Simulation summary

crystal & symmetry & system & experimental value & theory & remark & result \\
\hline
K2H6PbO6 & R-3 & - & a = 6.621, c = 12.975 Å (diffraction) & hybrid DFT (HSE06) & - & lattice constant a 6.830 Å; lattice constant c 12.46 Å \\
francium astatide (FrAt) & Pm-3m, no. 221 & neutral point defect Fr$_\text{i}$, 32-atom simulation cell & - & RS-DDH & doubtful: the k-mesh, or the interpolation on it, may be too coarse & calculated widest gap near the Fermi level 3.176 eV \\
Zr$_4$AlC$_3$ & P6$_3$/mmc, no. 194 & neutral point defect V$_\text{C}$ (site 1 of 2), vs. pure elements, 48 atoms/cell & - & r2SCAN+SOC & - & defect formation energy 2.02 eV \\
manganese tetraboride (MnB$_4$) & Pnnm, no. 58 & - & - & hybrid DFT (HSE06) & - & calculated band gap 0.00 eV \\
Ti$_2$Ni$_2$Al(101) surface & P4/mbm, no. 127 & 9.6 Å thick layer & - & HSEsol & doubtful: it includes the strain energy of another functional's geometry & surface energy 2.40 J/m2 \\
K2SiH6 & P-3m1 & (11-20) surface, 5.3 Å film & - & HISS & - & calculated band gap 2.68 eV \\
HfSn$_4$SSe$_9$ & - & point defect Al$_\text{Sn}$ (site 2 of 4) in a sheet, doped with 25% aluminum & - & DFT (LDA) & - & work function 6.27 eV \\
trirutile-type MgBi$_2$O$_6$ & - & point defect W$_\text{Bi}$, 1/8 substitution & - & WC & - & substitution energy -6.46 eV \\
MnRhCoZn & F-43m & (110) surface, 6.1 Å film & - & hybrid DFT (HSE06) & - & calculated band gap 0.00 eV \\
Fe3Co2Pt3Ni4 & Pm & neutral Co vacancy (next to 4 Fe, 5 Ni and 3 Pt), 24-atom cell, from the pure elements & - & MACE-MPA-0 (machine-learned potential) & - & defect formation energy 1.47 eV \\
La2O3 & R-3c & N substituting for O, 1 in 18 & undoped La2O3 (P-3m1): band gap 6.0 eV (approximate) & MN15 & doubtful & calculated widest gap near the Fermi level 4.250 eV \\
HfTi2VSi8 & P1 & - & - & DFT (r2SCAN) & - & lattice constant a 3.531 Å; lattice constant b 7.046 Å; lattice constant c 7.152 Å \\
ordered Na$_{0.5}$Li$_{0.5}$NbSe$_2$(10-10) surface & P-3m1, no. 164 & 6.1 Å thick layer & - & DFT (r2SCAN) & - & surface energy 1.07 J/m2 \\
ordered In$_{0.875}$Ga$_{0.125}$As & P2, no. 3 & point defect Si$_\text{As}$ (site 4 of 4), 1/16 substitution & - & PET-OMAD-S (machine-learned potential) & - & substitution energy 1.17 eV \\
WPt2Ni & I4/mmm & (100) surface, 3.8 Å film & - & DFT (LDA) & doubtful: it includes the strain energy of another functional's geometry & surface energy 3.14 J/m2 \\
MnSeF & P3m1, no. 156 & - & - & hybrid DFT (HSE06) & - & largest spin moment on one atom 4.306 μB \\
InCrO$_2$ & R-3m, no. 166 & - & - & DFT-PBEsol & - & elastic constant C13 64.76 GPa; elastic constant C33 252.0 GPa; elastic constant C44 35.35 GPa; largest spin moment on one atom 2.468 μB; Poisson's ratio (Hill average) 0.312; longitudinal speed of sound in a polycrystal 5.694 km/s \\
Na$_4$RuH$_6$ & R-3c, no. 167 & point defect Rh$_\text{Ru}$, 1/4 substitution & - & hybrid DFT (HSE06) & doubtful: it includes the strain energy of another functional's geometry & substitution energy 0.89 eV \\
2H-niobium disulfide & - & point defect Mn$_\text{Nb}$, 1/8 substitution & - & DFT (r2SCAN) & doubtful: the cells may be in different spin or electronic states, so their differences needn't come from the stated change & density of states within about 0.4 eV of the Fermi level 0.354 states/eV per atom; spin polarisation near the Fermi level -48.28 %; net spin moment of the cell 3.13 μB \\
ordered Al$_{1.5}$InGa$_{0.5}$NAs$_2$ & Cm, no. 8 & - & - & PET-OMAD-S (machine-learned potential) & doubtful: the cell and its end members may not have kept one structure & energy of mixing from In5GaN2As4 and Al5GaN2As4 in the Cm structure 38.70 meV/atom \\
W3Te4 & R-3 & (10-11) surface, 14.1 Å film & - & SOGGA & doubtful: it includes the strain energy of another functional's geometry & surface energy 0.38 J/m2 \\
Ge$_2$AlTaO$_6$ & - & point defect Bi$_\text{Ge}$ in a sheet, 1/6 substitution & - & DFT (r2SCAN) & - & net spin moment of the cell 1 μB; largest spin moment on one atom 0.285 μB \\
RhBiSe & P213 & (001) surface, 12.6 Å film & - & r2SCAN+D3(BJ)-ATM & - & calculated band gap 0.19 eV \\
Ti$_2$GaC(11-20) surface & R3m, no. 160 & 7.6 Å thick layer & - & DFT (r2SCAN) & - & density of states within about 0.2 eV of the Fermi level 0.767 states/eV per atom \\